DFT results

| Compound | System | Theory | Remark | Thermodynamic charge-state transition energy (+2/+1) measured from the valence band top of 4H-SiC [eV] |
|---|---|---|---|---|
| C at an interstitial site near the interface between (1$\bar{1}$00)-oriented 4H-SiC and its SiO$_2$ overlayer | 1.1 Å into the amorphous SiO2 from interface 1, bonded to 1 C + 1 O at charge +2, bonded to 1 O + 2 Si at charge -2 | TASK | one site in one model; includes a wider rearrangement of the stack; the defect moves or rebonds away from this site; the same calculation in HSE06 missed its lab check | 0.74 |